DFT results

Crystal  Symmetry  Theory  Result
C₆H₆CuN₈O₄  P2₁/c  hybrid DFT (HSE06)  calculated least direct gap 4.63 eV
BaRhO₃ (barium rhodate)  P6₃/mmc  DFT (r2SCAN)  nearest neighbours (Rh–O) 2.00 Å; nearest neighbours (Ba–O) 2.88 Å
Rb₂HgSe₂  Ibam  r2SCAN+rVV10  shear modulus 7.0 GPa; Young's modulus 19.1 GPa; Poisson ratio 0.36; density 5.05 g/cm³; hydrostatic bulk modulus 22.0 GPa; universal anisotropy index 1.2
PtHg₂  P4/mmm  DFT (r2SCAN)  reflectance (450 nm) 42 %; reflectance (550 nm) 49 %; reflectance (633 nm) 55 %; reflectance (650 nm) 57 %
AuCrGeS₃  Cmcm  hybrid DFT (HSE06)  calculated band gap 0.75 eV
MgCd₂ZnO₄  Imma  DFT (r2SCAN)  gap slope with pressure 18.0 meV/GPa; calculated gap slope with log volume -2.89 eV; calculated least direct gap slope with log volume -2.89 eV; hydrostatic bulk modulus 161 GPa
La₄Rh₂Zn₅  P2/m  DFT (r2SCAN)  electrons per atom (filled shells, Zn 3d) 10; band centre from the Fermi level (filled shells, Zn 3d) -7.30 eV
CsMnSeBr₆  P1  r2SCAN+U+rVV10  electrons per atom (filled shells, Cs 5p) 6.0; band centre from the valence band top (filled shells, Cs 5p) -7.18 eV; electrons per atom (filled shells, Mn 3d) 5.2; band centre from the valence band top (filled shells, Mn 3d) -3.24 eV; electrons per atom (filled shells, Se 4p) 3.5; electrons per atom (filled shells, Br 4p) 5.4
La6MgSn2S14  P3  DFT (r2SCAN)  bulk modulus 59 GPa
Sc2UO6  P42/mnm  DFT (r2SCAN)  volume 12.9 Å³/atom
CaYbPBr  R3m  r2SCAN+rVV10  interband ε2 (0.5 eV) 9.7; interband ε2 (0.75 eV) 6.0; interband ε2 (1 eV) 4.7; interband ε2 (1.25 eV) 3.2; interband ε2 (1.5 eV) 1.7; interband ε2 (2 eV) 1.4
Au₃InGa₇  R3̄c  DFT (r2SCAN)  electrons per atom (filled shells, Ga 4s) 1.2; band centre from the Fermi level (filled shells, Ga 4s) -5.89 eV; electrons per atom (filled shells, Ga 4p) 2.0; band centre from the Fermi level (filled shells, Ga 4p) -4.01 eV
half-Heusler MgPtSn  -  DFT (r2SCAN)  nearest neighbours (Mg–Pt) 2.73 Å; nearest neighbours (Pt–Sn) 2.73 Å
Cu₃GaSe₄  I4̄2m  DFT (r2SCAN)  bulk modulus 73 GPa
Na₅AuO₂(CO₃)  Pmm2  hybrid DFT (HSE06)  calculated band gap 3.13 eV
C16H28N10O10Zn  P-1  r2SCAN+rVV10  energy above hull 191 meV/atom; cohesive energy 4.53 eV/atom; density 1.70 g/cm³